Calculated properties

At the GW (G0W0@PBE) level, triclinic Ge2HfSiN4O2 (space group P1, No. 1) (under uniaxial strain of -1% in the [010] direction) shows a calculated minimum direct energy gap of 4.707 eV. At the HSE03 level, trigonal Sn7Ge3Si2 (space group P3m1, No. 156) (under uniaxial strain of -1.6% in the [1-100] direction) (remark: doubtful: the step to a band edge, which was taken from another method's bands, may not hold here) shows a calculated bandgap of 0.00 eV. According to PBE+D3(BJ), hexagonal silver zinc nitride (AgZnN) (space group P63/mmc, No. 194) has a cell volume per atom of 13.5 Å^3/atom. According to DFT (LDA), cubic Al3BP4 (space group P-43m, No. 215) has a Hill-averaged shear modulus GH of 59.77 GPa, a polycrystalline Young's modulus (Hill) of 150.5 GPa, a c11 of 160.7 GPa, a c12 of 75.58 GPa and a c44 of 75.04 GPa. According to DFT-PBE, rhombohedral LiAg intermetallic (space group R-3m, No. 166) has an average DOS within approximately ±0.2 eV of the Fermi level of 0.329 states/eV per atom and a mean magnitude of the group velocity on the Fermi surface of 10.23 10⁵ m/s. At the PET-OMat-S (machine-learned potential) level, trigonal GePbCSn (space group P3m1, No. 156) shows a c44 of 0.98 GPa. According to MACE-MPA-0 (machine-learned potential), orthorhombic magnesium zinc oxide (MgZn6O7) (space group Imm2, No. 44) has a heat of formation of -1.74 eV atom⁻¹. According to MACE-MPA-0 (machine-learned potential), RuWCN (space group Pmm2) has a heat of formation of 0.14 eV atom⁻¹.